At the GGA-PBEsol level, Sr$_3$ZrTi$_2$O$_9$ (No. 164) ((11$\bar{2}$0) plane strained biaxially by +1.5%, remaining dimensions unchanged) shows an average nearest-neighbor distance of 2.131 Å, a minimum distance from Sr to its nearest neighbors of 2.759 Å and a longest Sr bond length in the first coordination shell of 2.977 Å. According to GGA-PBE, Ba$_2$TiSnO$_6$ (No. 123) ((110) plane strained biaxially by -3%, remaining dimensions unchanged) has an average nearest-neighbor distance of 2.150 Å, a minimum distance from Ti to its nearest neighbors of 1.916 Å and a longest Ti bond length in the first coordination shell of 2.029 Å. At the LDA level, BaZrGe$_2$ (No. 31) (uniaxial strain ∥ [010]: +2%, transverse dimensions constant) shows an average nearest-neighbor distance of 2.771 Å, a minimum distance from Ge to its nearest neighbors of 2.604 Å and a longest Ge bond length in the first coordination shell of 3.241 Å. According to r²SCAN, W$_4$MoN$_5$ (No. 187) (uniaxial strain ∥ [0001]: +1%, transverse dimensions constant) has an average nearest-neighbor distance of 2.188 Å, a minimum distance from W to its nearest neighbors of 2.155 Å and a longest W bond length in the first coordination shell of 2.213 Å.